First-principles data

Task: estimate the LAK on r2SCAN geometries result for an In atom (bonded to 4 O at 2.06 to 2.14 Å) in amorphous In-Zn oxide (In:Zn = 5:1) (defect-free, quenched sample 5) (remark: such values missed their lab check, which had only other elements; a learned potential made the glass).
Answer: quadrupole coupling C_Q of ¹¹⁵In 347 MHz